We ran HSE06 on a sulfur-for-oxygen substitution (SO) in bixbyite indium oxide (Ia$\bar{3}$) (charge +1, spin 1/2, about C1 symmetry, nucleus: In with 6 O at 2.16 to 2.23 Å, 3.5 Å from the atom with the most spin) (remark: this charge is never the stable one; the isotropic part lacks core polarization) and found that its indium-115 isotropic HFC constant is -53.8 MHz and its ¹¹⁵In dipolar hyperfine coupling T (A∥ = A$_{iso}$ + 2T) is -1.36 MHz. When a missing gallium atom (VGa) in IGZO (P2/m) (Ga and Zn ordered in rows, charge -2, spin 1/2, about Cs symmetry, nucleus: In with 6 O at 2.09 to 2.25 Å, 4.81 Å from the atom with the most spin, mean of 2 alike) is calculated with DD-PBE0 on HSE06 geometries (remark: this charge is never the stable one; a lower, rearranged state exists; the state is in doubt; the isotropic part lacks core polarization), the indium-115 isotropic HFC constant is -9.29 MHz and the ¹¹⁵In dipolar hyperfine coupling T (A∥ = A$_{iso}$ + 2T) is 0.34 MHz.